Computed values

HfGe in Pnma by PBEsol -> Debye temperature from elastic wave velocities 319.6 K
RbLiTeBr4Cl2 in C2, at the lattice parameters of CsLiTeBr4Cl2 by PBEsol -> Debye temperature from elastic wave velocities 110.1 K
Li2ThAs2 in P-3m1 by r2SCAN -> Debye temperature from elastic wave velocities 298.4 K
LaAu in Pnma by PBEsol -> Debye temperature from elastic wave velocities 153.7 K
MgMoIr2 in P4/mmm by PBEsol -> Debye temperature from elastic wave velocities 394.1 K
Cs3Ag2I in P4/mmm by vdW-DF2 -> Debye temperature from elastic wave velocities 106.1 K
TaCoNiAl5 in Pmm2, at the lattice parameters of TaNbNiAl5 by HSE06 -> Debye temperature from elastic wave velocities 402.8 K
Zr2FeRh in P4/mmm by MACE-MPA-0 (machine-learned potential) -> Debye temperature from elastic wave velocities 295.5 K
Ba2AsH in P4/nmm by PBEsol -> Debye temperature from elastic wave velocities 210.9 K
PbWO4 in I41/amd by PBEsol -> Debye temperature from elastic wave velocities 201.5 K
MnPtCoAl in F-43m by PBEsol -> Debye temperature from elastic wave velocities 395.6 K
CdGaAsSe in R3m by r2SCAN -> Debye temperature from elastic wave velocities 257.8 K
InAl4P4N in Imm2 by SevenNet-l3i5 (machine-learned potential) -> Debye temperature from elastic wave velocities 444.8 K
Ba3Sr3Pb2SbGe3 in C2 by PBEsol -> Debye temperature from elastic wave velocities 191.2 K
Ti3ZrC3 in Cmcm, at the lattice parameters of Ti3VC3 by PBEsol -> Debye temperature from elastic wave velocities 781.6 K
In3AlP3As in Pmm2 by PET-MAD-S 1.6 (machine-learned potential) -> Debye temperature from elastic wave velocities 305.1 K